Simulation summary

Compound & System & Functional & Remark & LDOS at E$_{F}$ (cation plane 1) [per eV per cation] & LDOS at E$_{F}$ (cation plane 2) [per eV per cation] & LDOS at E$_{F}$ (cation plane 3) [per eV per cation] & LDOS at E$_{F}$ (cation plane 4) [per eV per cation] & LDOS at E$_{F}$ (cation plane 5) [per eV per cation] & LDOS at E$_{F}$ (cation plane 6) [per eV per cation] \\
\hline
ferroelectric Pca2_1 HfO$_{2}$(111) film sandwiched between Ru(0001) electrodes under short-circuit conditions & 6 cation planes thick, hcp Ru strained to fit the film, abrupt single-domain model, polarization counted from cubic fluorite, polarized from bottom to top, with one O vacancy just above cation plane 1 from the bottom (by its place in the cubic fluorite), on a site that is threefold in the bulk, one per 45 Å², neutral cell, planes counted from the interface that the polarization points away from & r2SCAN+rVV10 & not checked against measurements; the vacancy moved to another sort of site, and these values are for that one & 0.13 & 0.0070 & 0.00032 & 0.00035 & 0.0065 & 0.14 \\
(0001)-oriented wurtzite-type Al$_{0.86}$Sc$_{0.14}$N between Ti(0001) electrodes at zero bias & 8 cation planes thick, ordered alloy with zigzag chains of the minority cation, hcp Ti strained to the film, single domain, planes numbered from the interface P points away from & r2SCAN+rVV10 & not checked against measurements; an interface reacted & 0.041 & 0.0030 & 0.00044 & 4.8e-05 & 6e-05 & 0.00064 \\
shorted capacitor of wurtzite Al0.67Sc0.33N (0001) on Pt(111) and under Nb-ended NbN(111) & 8 cation planes thick, ordered alloy with zigzag chains of the rarer cation, fcc Pt and rock-salt NbN strained to fit the film, abrupt single-domain model, polarized away from the top interface, planes counted from the interface that the polarization points away from & r2SCAN+rVV10 & not checked against measurements; the top electrode is strained by up to 5.0% & 0.019 & 0.0018 & 0.00021 & 4.8e-05 & 0.00028 & 0.00070 \\
a shorted capacitor of tetragonal (P4mm) KNbO3 (001) between Ru-ended RuAl(001) electrodes & 16 cation planes thick, ending in NbO2 below and KO above, CsCl-type RuAl strained to fit the film, abrupt single-domain model, polarized away from the top interface, planes counted from the interface that the polarization points away from & r2SCAN+rVV10 & not checked against measurements; the electrode is strained by up to 5.8% & 0.091 & 0.10 & 0.0016 & 0.010 & 9.8e-05 & 0.0019 \\
a shorted capacitor of polar (Pca21) Hf0.5Zr0.5O2 (001) between Mo(110) electrodes & 8 cation planes thick, ordered alloy, bcc Mo strained to fit the film, abrupt single-domain model, polarization counted from cubic fluorite, with Sc in place of all the outermost cations and 1/2 O removed for each outermost cation at its top interface, polarized toward the top interface, planes counted from the interface that the polarization points away from & r2SCAN+rVV10 & not checked against measurements; the film became distorted at an interface & 0.10 & 0.0068 & 0.00040 & 4.4e-05 & 0.00011 & 0.0013 \\
shorted metal-ferroelectric-metal structure of Pca2_1 Hf$_{0.5}$Zr$_{0.5}$O$_{2}$(001) with O-terminated RuO$_{2}$(100) as top and bottom electrodes & 8 cation planes thick, ordered alloy, rutile RuO2 strained to fit the film, abrupt single-domain model, polarization counted from cubic fluorite, with 1/2 H added for each outermost cation at its top interface, polarized away from the top interface, planes counted from the interface that the polarization points away from & r2SCAN+rVV10 & not checked against measurements & 0.031 & 0.0016 & 0.00014 & 1.1e-05 & 1.3e-05 & 0.00016 \\
a shorted capacitor of tetragonal (P4mm) PbTiO3 (001) between Cu(001) electrodes & 16 cation planes thick, ending in TiO2 below and PbO above, fcc Cu strained to fit the film, abrupt single-domain model, polarized toward the top interface, reached by spontaneous reversal from the opposite polarity, planes counted from the interface that the polarization points away from & r2SCAN+rVV10 & not checked against measurements; the electrode is strained by up to 8.7% & 0.042 & 0.0028 & 0.0022 & 7.9e-05 & 0.00011 & 2.8e-06 \\